First-principles data

Hf₄NbC₅ (space group R-3m) by r2SCAN (remark: sensitive to the supercell) → mean E_vac for a set of vacancies 3.23 eV